Calculated properties

| Compound | Symmetry | Case | Theory | Remark | Result |
|---|---|---|---|---|---|
| InGaZnO$_{4}$ (IGZO) | #10 | vacant Zn site next to a vacant Zn site (VZn–VZn), ordered mixed crystal | r2SCAN | v_Zn–v_Zn can rearrange into a lower defect; the host may rearrange around v_Zn(+1); a lower state of v_Zn(+1) may be missing | binding energy (positive if they attract) (v_Zn(-2) + v_Zn(+1) → v_Zn–v_Zn(-1)) 1.37 eV |
| orthorhombic bismuth metasilicate | #36 | - | r2SCAN with HSE06 band edges | - | p type limit above valence band 1.22 eV; n type limit below conduction band 0.71 eV |
| rhombohedral YOF | R-3m | O vacancy | DD-RSH-CAM | further charges may be stable | transition level above valence band (+2/+1) 5.83 eV; transition level below conduction band (+2/+1) 2.71 eV; transition level above valence band (+1/0) 6.06 eV; transition level below conduction band (+1/0) 2.47 eV; transition level above valence band (0/-1) 7.33 eV; transition level below conduction band (0/-1) 1.20 eV |
| MgAs$_{4}$ | #92 | substitutional O on the As site (OAs), 8b site (0.02, 0.9, 0.13), under growth conditions most favorable to the defect | r2SCAN with HSE06 band edges | - | formation energy with Fermi level in mid gap 3.15 eV |
| CuPt$_{2}$S$_{4}$ | #10 | substitutional Br on the S site (BrS), on the 2m position with fractional coordinates 0.25, 0, 0.76 | HSE06 | - | transition level above valence band (+1/0) 0.85 eV; transition level below conduction band (+1/0) 0.05 eV |
| Sr$_{6}$ScGa(BO$_{3}$)$_{6}$(11$\bar{2}$0) surface | #148 | outermost layer SrO, subsurface Sr | r2SCAN | - | filled surface states above valence top 0.42 eV; tensile surface stress averaged over directions 0.6 N/m |
| Y$_{2}$NiAs$_{2}$(10$\bar{1}$0) surface | #194 | outermost layer As (out of Y$_{2}$As), subsurface 2 Y (out of Y$_{2}$As) and Ni$_{2}$As$_{2}$ | r2SCAN | - | work function 3.84 eV |
| red lead (Pb$_{3}$O$_{4}$) | - | neutral vacant O site (VO), 8h site at (0.09, 0.63, 0), O-rich conditions | r2SCAN | - | formation energy 2.39 eV |
| LaNiIn | #189 | neutral vacant Ni site (VNi), under Ni-rich growth conditions, lattice site 2d (1/3, 2/3, 0.5) | r2SCAN | - | unrelaxed formation energy 0.59 eV; change of net moment 0.0 μB |
| rocksalt lanthanum phosphide | - | substitutional Zr on the La site (ZrLa), in the growth limit that most favours this defect | r2SCAN+rVV10 with HSE06 band edges | - | formation energy with Fermi level in mid gap 0.23 eV |
| PdTe$_{2}$ (palladium ditelluride) | #164 | (10$\bar{1}$0) face, outermost layer Te, subsurface Pd | r2SCAN+rVV10 | - | surface energy 0.60 J/m2 |
| rock-salt PbSe | Fm-3m | interstitial Pb | r2SCAN+rVV10 with HSE06 band edges | further charges may be stable | transition level above valence band (+2/+1) 0.72 eV; transition level below conduction band (+2/+1) 0.00 eV; transition level above valence band (+1/0) 0.72 eV; transition level below conduction band (+1/0) 0.00 eV |
| LiNO3·3H2O | Cmcm | (110) surface, ending in H over OH, from the bulk band edges | HSE06 | - | ionization potential 7.68 eV |
| BaMnS$_{2}$(010) surface | #63 | outermost layer S, subsurface Ba | r2SCAN+rVV10 | - | moment within spheres of topmost atoms (Mn) 3.96 μB |
| CaYCuTeSe$_{2}$ | #63 | substitutional Li on the Ca site (LiCa), in the growth limit that most favours this defect | r2SCAN+rVV10 with HSE06 band edges | - | formation energy with Fermi level at valence band top (charge 0) 0.82 eV; formation energy with Fermi level at valence band top (charge -1) 0.85 eV |
| D019 Mg$_{3}$Sn(10$\bar{1}$1) surface | - | outermost layer MgSn, subsurface 2 Mg | r2SCAN | - | work function 3.80 eV |
| delta′-LiAl$_{3}$(111) surface | #221 | outermost layer LiAl$_{3}$, subsurface LiAl$_{3}$ | r2SCAN | - | tensile surface stress averaged over directions 1.3 N/m |
| AgCuCdSnSe$_{4}$ | #82 | substitutional N on the Se site (NSe) | r2SCAN+rVV10 with HSE06 band edges | - | transition level above valence band (0/-1) 0.03 eV; transition level below conduction band (0/-1) 0.58 eV |
| cubic double perovskite Sr$_{2}$CrNbO$_{6}$(100) surface | - | outermost layer Sr$_{2}$O$_{2}$, subsurface CrNbO$_{4}$, from the bulk band edges | HSE06 | - | ionization potential 4.23 eV |
| Ge$_{3}$O$_{4}$ | #135 | substitutional C on the O site (CO), Wyck. 8h, x/a = 0.1, y/b = 0.62, z/c = 0, allowed chemical potentials that minimize the defect's E$_{f}$ | r2SCAN with HSE06 band edges | further charges may be stable | formation energy with Fermi level in mid gap 2.52 eV |
| BaZnO$_{2}$ (barium zincate) | #152 | vacant Zn site (VZn) | r2SCAN with HSE06 band edges | further charges may be stable | zero phonon line (electron capture at charge -1) 2.53 eV; relaxation energy (electron capture at charge -1) 0.83 eV; mean phonon energy (electron capture at charge -1) 45 meV; lower bound on the Huang Rhys factor (electron capture at charge -1) 18.4; classical barrier to nonradiative capture (electron capture at charge -1) 0.87 eV; emission peak if radiative (electron capture at charge -1) 1.70 eV |
| Y$_{3}$SbO$_{7}$(110) surface | #63 | outermost layer half a layer of O, subsurface 3 O, from the bulk band edges | HSE06 | - | ionization potential 7.78 eV |
| Dy2Cu(SO4)2(TeO3)2 | P-1 | (010) surface, ending in O over O and Te | r2SCAN | - | surface energy 0.36 J/m2 |
| Sr0.933Ag0.067O | Fm-3m | random alloy | r2SCAN | - | formation energy -2.77 eV/atom |
| Au$_{4}$Al | #198 | neutral vacant Au site (VAu), 12b site (0.03, 0.86, 0.7), under Au-rich conditions | r2SCAN | - | unrelaxed formation energy 0.59 eV |
| ordered Mg$_{0.4}$Zn$_{0.6}$Se$_{0.2}$S$_{0.8}$(1110) surface | #119 | outermost layer Mg$_{2}$Zn$_{3}$SeS$_{4}$, subsurface Mg$_{2}$Zn$_{3}$SeS$_{4}$ | r2SCAN | - | surface energy 0.55 J/m2 |
| Cu$_{3}$Ga$_{3}$Te$_{4}$Se$_{2}$ | #5 | substitutional Mg on the Ga site (MgGa), growth environment most conducive to this defect, lattice site 4c (0.04, 0.5, 0.79) | r2SCAN+rVV10 with HSE06 band edges | - | formation energy with Fermi level in mid gap 0.27 eV |
| KMo$_{2}$O$_{2}$Cl$_{7}$(010) surface | #15 | outermost layer KCl$_{3}$, subsurface 2 Cl and O$_{2}$Cl$_{2}$ | r2SCAN+U+rVV10 | - | outer atoms move out from slab middle (Cl) 0.04 Å; outer atoms move out from slab middle (K) -0.23 Å |
| ordered BeTe$_{0.5}$Se$_{0.5}$ | #122 | substitutional F on the Te site (FTe) | HSE06 | - | transition level above valence band (+1/-1) 2.22 eV; transition level below conduction band (+1/-1) 0.73 eV |
| Zr4C2BiP | P-6m2 | neutral Bi vacancy, Bi-rich | r2SCAN | - | formation energy 0.87 eV |
| dittmarite-type NH$_{4}$CoPO$_{4}$·H$_{2}$O(110) surface | - | outermost layer H, subsurface half a layer of H, O and O, from the bulk band edges | r2SCAN+U+rVV10 | - | electron affinity 1.89 eV |
| AgIn$_{5}$Te$_{8}$(001) surface | #111 | outermost layer half a layer of Ag, subsurface 2 Te | r2SCAN+rVV10 | - | surface energy 0.28 J/m2 |